weberite-type La3TaO7, -3% [010] uniaxial strain
functional: DFT (r2SCAN)
total energy per atom referenced to zero strain: 6.322 meV atom⁻¹
axial stress under uniaxial loading (tensile positive): -4.575 GPa

WCo2Ni [P4/mmm, #123]
functional: DFT (r2SCAN)
theoretical density: 13.15 g/cm^3
mean nearest-neighbor separation: 2.507 angstrom
cell parameter a: 3.622 angstrom
c: 3.468 angstrom
average Co-site bond length (12 nearest neighbors): 2.525 angstrom